Within HSE06 hybrid DFT, VPtGa [F-43m] is found to have a calculated E_gap of 1.16 eV.

Ba2Ga2NbO10Ta [P-1, No. 2] was studied in HSE06 hybrid DFT, where its calculated E_gap equals 4.69 eV.

AsISrZn [R-3m, No. 166] (using the CaZnAsI cell parameters) was studied in r2SCAN0, where its calculated E_gap equals 2.37 eV.

Mg6NbPb3V2 [C2/m, No. 12] was studied in r2SCAN+rVV10, where its calculated E_gap equals 0.00 eV.

Mg2N2Ni [Fmmm, No. 69] was studied in HSE06 hybrid DFT, where its calculated E_gap equals 2.05 eV.

As5Mn2P3 [P1, No. 1] was studied in MS0, where its calculated E_gap equals 0.58 eV.

Within r2SCAN+D3(BJ), AlGa2InSe3Te [Cm, No. 8] (+1.6% biaxial strain parallel to (100), zero out-of-plane strain) is found to have a calculated E_gap of 0.93 eV.

AuCa2P2Pt [P-6m2, No. 187] (biaxial ε_∥ = +3%, (001) plane) was studied in HSE06 hybrid DFT, where its calculated E_gap equals 0.00 eV.